Simulation summary

compound  symmetry  theory  remark  result
Hf2NiSb  P2_1/m  DFT-r2SCAN  -  second-order elastic constant C44 95.0 GPa; second-order elastic constant C55 58.0 GPa; second-order elastic constant C66 80.4 GPa; second-order elastic constant C15 -21.1 GPa; second-order elastic constant C25 5.1 GPa; second-order elastic constant C35 -13.6 GPa
Mn2Ni  I4_1/amd  DFT-r2SCAN  -  mean Bader atomic volume of manganese 12.1 Å3; mean Bader atomic volume of nickel 13.7 Å3
ScCu2Ga  P6_3/mmc  DFT-r2SCAN  -  ε2 at 0.5 eV excluding the intraband (Drude) term 58; ε2 at 0.75 eV excluding the intraband (Drude) term 42; ε2 at 1 eV excluding the intraband (Drude) term 23; ε2 at 1.25 eV excluding the intraband (Drude) term 18; ε2 at 1.5 eV excluding the intraband (Drude) term 14; ε2 at 2 eV excluding the intraband (Drude) term 12
LuY3O6  C2  r2SCAN with spin–orbit coupling  -  Eg (r2SCAN+SOC) 4.37 eV
C12H15ClO3  P-1  r2SCAN+rVV10  -  second-order elastic constant C45 1.5 GPa; second-order elastic constant C46 0.2 GPa; second-order elastic constant C56 0.8 GPa
NaSr3Br7  Cmcm  r2SCAN+rVV10  -  distance to the convex hull 63 meV atom⁻¹; cohesive energy (E_coh) 3.82 eV atom⁻¹; density ρ 3.77 g cm⁻³
Rb3NaNp2Te6  C2/m  r2SCAN+rVV10  -  electron effective mass mn* (density of states) 14 mₑ; conduction band effective density of states Nc at 300 K 1.3e+21 cm⁻³; energy separation to the next conduction band of the same spin 0.04 eV; mh* 8.5 mₑ; hole DOS effective mass 7.9 mₑ; effective density of states in the valence band at 300 K 5.6e+20 cm⁻³
Ca6Ag5Si  Cmmm  DFT-r2SCAN  -  unscreened Drude plasma frequency ħω_p 3.86 eV; smallest principal value of unscreened ħω_p 3.75 eV; energy of the lowest-lying plasmon 10.90 eV; LSPR quality factor −ε′/ε″ (λ = 633 nm) 1.2; αs (opaque sample) 33 %; daylight transmission at 10 nm thickness 50 %
BaCaCdSe3  Cmcm  r2SCAN+rVV10  -  electron effective mass mn* (density of states) 0.42 mₑ; conduction band effective density of states Nc at 300 K 6.8e+18 cm⁻³; energy of the next conduction band above the lowest one 0.21 eV; mh* 0.92 mₑ; hole DOS effective mass 1.3 mₑ; effective density of states in the valence band at 300 K 3.6e+19 cm⁻³
V5Mn4Fe  P4/mmm  DFT-r2SCAN  metallic, and in good metals electrons carry most of the heat  bulk/shear modulus ratio 1.16; longitudinal sound velocity 5.58 km/s; transverse sound velocity 3.54 km/s; mean sound velocity vm 3.89 km/s; T_Debye 489 K; κph,min 1.3 W/(m K)
Sr6Os2ON6  R-3  DFT-r2SCAN  -  intraband plasma frequency 0.52 eV; square root of the mean-square Fermi velocity 0.86 ×10⁵ m/s; product of electrical resistivity ρ and carrier mean free path λ 185 ×10⁻¹⁶ Ω m²; minimum unscreened plasma frequency 0.23 eV; maximum plasma frequency 0.61 eV; ρλ product along the best axis 135 ×10⁻¹⁶ Ω m²
Na3CeAc2S6  C2/m  r2SCAN+rVV10  -  electron effective mass mn* (density of states) 4.8 mₑ; conduction band effective density of states Nc at 300 K 2.7e+20 cm⁻³; energy separation to the next conduction band of the same spin 0.00 eV; energy separation to the opposite-spin conduction band minimum 0.07 eV; hole DOS effective mass 20 mₑ; effective density of states in the valence band at 300 K 2.2e+21 cm⁻³
Li2InSbS4  P2/m  r2SCAN shifted to the HSE06 gap  -  theoretical E_onset − Eg 0.87 eV; photon energy at which the direct absorption coefficient reaches 10 μm⁻¹ 2.53 eV; α at 589 nm (direct transitions only) 0.00 per μm; maximum theoretical PV efficiency for a 0.5-micrometer-thick absorber (direct absorption only) 10.1 %
Ta2VPd9  P4/mmm  DFT-r2SCAN  -  theoretical band gap 0.0 eV
C24H30N6O6S2  P-1  r2SCAN+rVV10  -  formation energy from the elements -0.3 eV atom⁻¹
RbAgRuF6  P312  r2SCAN shifted to the HSE06 gap  -  long-wavelength index of refraction 1.55; electronic dielectric constant 2.40; RI at 589 nm 1.60; optical anisotropy Δn in the long-wavelength limit 0.072; 589 nm birefringence 0.122; photon energy at which the direct absorption coefficient reaches 1 μm⁻¹ 2.40 eV
Ba3Pd3In  Cmcm  DFT-r2SCAN  -  PDOS(EF) of barium 5d orbitals per eV per atom of Ba 0.74; PDOS(EF) of palladium 4d orbitals per eV per atom of Pd 0.29; PDOS(EF) of indium 5s orbitals per eV per atom of In 0.066; PDOS(EF) of indium 5p orbitals per eV per atom of In 1.08
Ti6Ni2N  C2/m  DFT-r2SCAN  -  second-order elastic constant C11 242 GPa; second-order elastic constant C12 103 GPa; second-order elastic constant C13 123 GPa; second-order elastic constant C22 269 GPa; second-order elastic constant C23 112 GPa; second-order elastic constant C33 228 GPa
Mn2Si  I4/mmm  DFT-r2SCAN  -  incompressibility 119 GPa
Na3La5Cl18  P-6  r2SCAN+rVV10  -  me* (∥ ab) 39 mₑ
C3H9N3O3  P-1  r2SCAN+rVV10  -  incompressibility 16 GPa
RbZnScF6  Imma  DFT-r2SCAN  -  average electron effective mass 0.59 mₑ
Rb2CdNp2Se6  C2/m  r2SCAN+rVV10 shifted to the HSE06 gap  -  refractive index at 589 nm normal to the ab plane 2.27; refractive index n along [100] at λ = 589 nm 2.75; refractive index for 589 nm light polarised parallel to the b-axis 2.76
Ba2InMoO6  R-3m  r2SCAN+U  -  fully spin-polarised energy range at the top of the valence band 1.93 eV; energy separation between the spin-up and spin-down conduction band minima 0.52 eV